DFT results

r²SCAN predicts that intermetallic TiTa$_{6}$Rh [Amm2] has a mean Bader charge (Ti) of 1.10 e, a mean Bader charge (Ta) of 0.06 e and a mean Bader charge (Rh) of -1.44 e.